{"formula": "monoclinic zirconium dioxide", "case": "germanium-niobium pair (Ge_Zr–Nb_Zr), charge 0, spin 1/2, about C1 symmetry, nucleus: Zr with 7 O at 2.05 to 2.28 Å, 3.65 Å from the atom with the most spin", "xc": "DD-PBE0 on HSE06 geometries", "remark": "not checked against measurements; this charge is never the stable one", "quadrupole coupling eQVzz/h of ⁹¹Zr [MHz]": -20.0}